Computed values

According to DFT-r2SCAN, interstitial O near the interface of SiO2 on 4H-SiC(11-20) (1.0 Å into the amorphous SiO2 from interface 2, bonded to 2 Si at charge +2, bonded to 2 Si at charge -2) (remark: one site in one model; its rebonding leaves an atom further out short of a bond; the same calculation in HSE06 missed its lab check) has an effective correlation energy U (charge -1) of -1.01 eV.
At the TASK level, missing O atom near the interface of amorphous ZrO₂ with amorphous SiO₂ (3.0 Å into the amorphous ZrO2 from interface 2, at a site bonded to 4 Zr) (remark: one site in one model; a lower structure may be missing; the same calculation in HSE06 missed its lab check) shows an effective correlation energy U (charge +1) of -0.68 eV.
According to DFT-HSE06, an O vacancy near the interface of orthorhombic HfO2(100) on amorphous SiO2 (0.3 Å into the orthorhombic HfO2 from interface 1, at a site bonded to 2 Hf + 1 Si) (remark: one site in one model; this method missed its lab check) has an effective correlation energy U (charge -1) of 0.09 eV.
According to DFT-r2SCAN, near-interfacial N_i defect in a SiO₂/Si₃N₄ stack (1.7 Å into the amorphous SiO2 from interface 1, bonded to 3 Si at charge +1, bonded to 2 Si at charge -3) (remark: one site in one model; a lower electronic state wasn't relaxed; includes a wider rearrangement of the stack; the defect moves or rebonds away from this site; not converged with the cell's size; its depth differs with its charge; the same calculation in HSE06 missed its lab check) has an effective correlation energy U (charge 0) of 0.72 eV.
At the TASK level, HfO₂/Ge(001) interface with a nearby oxygen vacancy (0.2 Å into the amorphous HfO2 from interface 2, the lower (001) face of Ge against HfO2, at a site bonded to 2 Ge + 1 Hf) (remark: one site in one model; includes a wider rearrangement of the stack; the carrier is trapped on other atoms nearby; a lower structure may be missing; the same calculation in HSE06 missed its lab check) shows an effective correlation energy U (charge +1) of -1.41 eV.
At the DFT-HSE06 level, N on O's site near the interface of amorphous Al2O3 on amorphous InGa3Zn2O8 (0.7 Å into the amorphous Al2O3 from interface 1, at a site bonded to 3 Al) (remark: one site in one model; a lower electronic state wasn't relaxed; includes a wider rearrangement of the stack; not converged with the cell's size; an unsure charge correction; its depth differs with its charge; this method missed its lab check) shows an effective correlation energy U (charge +4) of 1.17 eV and an effective correlation energy U (charge +3) of -1.86 eV.
At the HISS level, Ga on Hf's site near the interface of amorphous HfO2 on amorphous InGaZnO4 (1.7 Å into the amorphous HfO2 from interface 2, at a site bonded to 6 O) (remark: one site in one model; involves a charge at which the stack's own anions bond to each other; the same calculation in HSE06 missed its lab check) shows an effective correlation energy U (charge 0) of -0.78 eV.
According to TASK, a Si vacancy near the interface of SiO2 on Si(111) (4.9 Å into the Si from interface 1, at a site bonded to 4 Si) (remark: one site in one model; a nearby site is lower; a lower state of another sort isn't counted; the same calculation in HSE06 missed its lab check) has an effective correlation energy U (charge +1) of 0.21 eV and an effective correlation energy U (charge 0) of 0.94 eV.
According to HISS, interstitial O near SiO₂ on Si-strained Si₀.₇₅Ge₀.₂₅(001) (1.9 Å into the amorphous SiO2 from interface 1, bonded to 1 Ge + 2 Si at charge +1, bonded to 2 Si at charge -2) (remark: one site in one model; not converged with the cell's size; the same calculation in HSE06 missed its lab check) has an effective correlation energy U (charge -1) of -0.90 eV.
According to HISS, Zn-on-Si substitutional defect near the amorphous SiO₂/amorphous InGaZnO₄ heterointerface (1.0 Å into the amorphous SiO2 from interface 1, at a site bonded to 4 O) (remark: one site in one model; not converged with the cell's size; the same calculation in HSE06 missed its lab check) has an effective correlation energy U (charge -1) of 0.66 eV.
At the DFT-r2SCAN level, an interstitial H atom close to the interface between Al₂O₃ and 4H-SiC(0001) (5.1 Å into the 4H-SiC from interface 2, the C face, (000-1), of 4H-SiC against Al2O3, bonded to 1 C + 1 Si at charge +1, bonded to 3 Si at charge -1) (remark: one site in one model; the same calculation in HSE06 missed its lab check) shows an effective correlation energy U (charge 0) of -0.82 eV.
According to TASK, interstitial hydrogen near the Si₃N₄/Si(111) heterointerface (0.6 Å into the amorphous Si3N4 from interface 1, bonded to 1 N at charge +1, bonded to 1 Si at charge -1) (remark: one site in one model; its rebonding leaves an atom further out short of a bond; the same calculation in HSE06 missed its lab check) has an effective correlation energy U (charge 0) of -0.81 eV.
According to DFT-HSE06, interstitial Si near the interface of HfO2/SiO2 on Si(001) (1.7 Å into the amorphous SiO2 from interface 2, the first interface of SiO2 with HfO2, bonded to 2 O at charge +2, bonded to 3 O + 1 Si at charge 0) (remark: one site in one model; includes a wider rearrangement of the stack; the defect moves or rebonds away from this site; not converged with the cell's size; this method missed its lab check) has an effective correlation energy U (charge +1) of 0.23 eV.
According to DFT-r2SCAN, a Ga vacancy near the SiO₂ interface on both polar faces of Al₀.₂₅Ga₀.₇₅N (0.8 Å into the Al0.25Ga0.75N from interface 1, the metal face, (0001), of Al0.25Ga0.75N against SiO2, at a site bonded to 3 N + 1 O) (remark: one site in one model; includes a wider rearrangement of the stack; not converged with the cell's size; the same calculation in HSE06 missed its lab check) has an effective correlation energy U (charge 0) of -0.03 eV, an effective correlation energy U (charge -1) of -0.28 eV and an effective correlation energy U (charge -2) of 0.89 eV.
According to TASK, a missing oxygen atom near the interface of o-Hf₀.₅Zr₀.₅O₂(100) on a-Al₂O₃ (5.8 Å into the orthorhombic Hf0.5Zr0.5O2 from interface 2, at a site bonded to 2 Hf + 1 Zr) (remark: one site in one model; the same calculation in HSE06 missed its lab check) has an effective correlation energy U (charge +1) of 0.45 eV.
According to TASK, O interstitial in the interfacial region of amorphous Al₂O₃ on the (-201) surface of β-Ga₂O₃ (4.2 Å into the β-Ga2O3 from interface 1, bonded to 2 O at charge +2, bonded to 3 Ga at charge -2) (remark: one site in one model; its depth differs with its charge; the same calculation in HSE06 missed its lab check) has an effective correlation energy U (charge +1) of 1.21 eV and an effective correlation energy U (charge 0) of 1.70 eV.